Computed values

1. Mn2CoNi [P2/m, #10]: GGA-PBEsol mean Mn-site bond distance (CN = 12) 2.432 Å